* monoclinic CaZnF4 [P2_1/c]: r²SCAN nearest-neighbour bond length d(Zn–F) 1.94 Å, nearest-neighbour bond length d(Ca–F) 2.21 Å
* C2H7N4NaO2 [Pnma]: r2SCAN+rVV10 nearest-neighbour bond length d(O–H) 0.98 Å, nearest-neighbour bond length d(C–H) 1.09 Å, N–N nearest-neighbor distance 1.31 Å, nearest-neighbour bond length d(C–N) 1.34 Å, nearest-neighbour bond length d(Na–O) 2.40 Å
* tetragonal MgMoRu2 [P4/mmm]: r²SCAN nearest-neighbour bond length d(Mo–Ru) 2.63 Å, nearest-neighbour bond length d(Mg–Ru) 2.73 Å
* tetragonal ScMo2B2 [P4/mbm]: r²SCAN B–B nearest-neighbor distance 1.83 Å, nearest-neighbour bond length d(Mo–B) 2.36 Å, nearest-neighbour bond length d(Sc–B) 2.49 Å